Compound	Symmetry	Theory	Result
Pd5 Pt4 V4	I4/m, #87	DFT-r2SCAN	AFM ordering temperature (TN) 102 K; magnetic transition temperature (MFA) 286 K; Curie–Weiss θ 184 K; magnon bandwidth 191 meV
MgCo5Al4	P4/mmm	r2SCAN + SOC	MAE per unit volume 0.20 MJ/m³; magnetic anisotropy energy (MAE) 0.048 meV per magnetic atom